DFT results

| Compound | Space group | Case | Theory | Result |
|---|---|---|---|---|
| cadmium copper oxide (CdCu3O4) | Pm | at a pressure of 15 GPa | PW91+U | total DOS at the Fermi energy 0.831 states/eV per atom |
| Pb2TiSnO6 | P4/mmm | at 5 GPa | DFT-PBEsol | relative volume change -2.648 % |